orthorhombic La2TiO5, conduction electrons | r²SCAN+SOC | S at carrier concentration 1e+18 cm⁻³ and T = 600 K: -728 uV/K | S at carrier concentration 1e+19 cm⁻³ and T = 600 K: -530 uV/K | S at carrier concentration 1e+20 cm⁻³ and T = 600 K: -332 uV/K | S at carrier concentration 1e+21 cm⁻³ and T = 600 K: -139 uV/K